Simulation summary

Within rev-vdW-DF2 on r2SCAN+rVV10 geometries, an isolated HCl molecule on free-standing 1L h-BN with an 16-atom pyrene-type pore whose 10 rim atoms are each bonded to one H (relaxed defect has inequivalent sides, one taken as the top) (remark: r2SCAN+rVV10 missed its lab check on the few such cases measured) is found to have an E_ads in the upper-side physisorption well (negative = bound) of -0.244 eV.
atomic phosphorus on Ru(101̄1) (phosphorus in the energetically favored site, area density 1.5 nm⁻²) was studied in BEEF-vdW on rescaled rev-vdW-DF2 geometries (remark: the same calculation in rev-vdW-DF2 missed its lab check on pure metals), where its P adsorbate formation energy relative to PH₃(g) less 3/2 H₂(g) (negative means exothermic) equals -2.77 eV.
atomic silicon on W(100) (silicon in the energetically favored site, area density 1.2 nm⁻²) was studied in RPBE on rescaled rev-vdW-DF2 geometries (remark: the same calculation in rev-vdW-DF2 missed its lab check on pure metals), where its adsorption energy of Si from solid Si, negative for exothermic adsorption equals -2.12 eV.
The reaction InCl(g) → InCl* (adsorption of a growth species) on InP(001)-2×4 mixed-dimer surface, clean (2.77 nm² surface cell) was studied in r2SCAN+rVV10 (remark: not checked against measurements), where its ΔE_ads, negative for binding equals -1.47 eV.
Within HSE06-D3(BJ)//r2SCAN+rVV10, the reaction Sb2(g) → Sb2* (adsorption of a growth species) on clean InAs(001) β2(2×4) (surface cell area 2.96 nm²) (remark: not checked against measurements) is found to have a ΔE_ads (negative when energetically favorable) of -2.25 eV.